tetragonal GeO₂ / HSEsol / calculated bandgap 3.46 eV [expt.: optical gap 5.35 eV (rutile, direct-allowed transition)]
ZrTiN2 (R-3m), +2% biaxial strain in the (0001) plane / PBEsol / mean atomic volume 10.8 A^3/atom
trigonal HfN₂V (P3m1) / MACE-MPA-0 (machine-learned potential) / bulk modulus K 243 GPa
wurtzite AlAs (P6₃mc) / PBE / elastic stiffness constant C13 31.81 GPa / elastic stiffness constant C33 141.0 GPa / elastic stiffness constant C44 31.62 GPa / Poisson's ratio νH in the Hill approximation 0.261 / Vickers hardness HV from an empirical formula 5.801 GPa / polycrystalline longitudinal sound velocity 5.750 km/s [expt.: AlAs (F-43m): longitudinal speed of sound 5.7 km/s (approximate, derived from GaAs/AlAs superlattice line frequencies with elastic model, along growth axis, Raman folded acoustic phonons); AlAs (zincblende, F-43m): Poisson's ratio 0.3, Vickers hardness 5 GPa]
monoclinic CdMg₂S₄Zn (Pm) / PBEsol / mean atomic volume 22.2 A^3/atom
tetragonal NbNi₅Ta₂Ti₂ (P4/mmm) / PBEsol / mean atomic volume 13.4 A^3/atom
tetragonal GeMgO₃ (P4mm) / LDA / heat of formation -2.18 eV per atom [expt.: GeMgO3 (phase not stated): formation enthalpy -1208.3 kJ/mol (298 K)]
monoclinic Si₇Sn (Pm), +0.5% isotropic strain within the (001) plane / PBEsol / strain energy 0.478 meV atom⁻¹ / mean in-plane stress σ∥ (positive = tensile) 0.824 GPa
SSeSn₂, sheet, +2.4% uniaxial strain along the shortest lattice vector / SCAN / calculated min. direct gap 1.319 eV
SnGeSe2, sheet / HSE06@PBE / CBM depth below vacuum 3.76 eV
trigonal C₂SiTi (P3m1) / WC (remark: doubtful) / orientationally averaged effective hole mass (harmonic average) 1.001 m₀
tetragonal GeO₈Zr₃ (I4̄2m), -0.8% isotropic strain within the (001) plane / PBE / strain energy 2.387 meV atom⁻¹ / mean in-plane stress σ∥ (positive = tensile) -3.960 GPa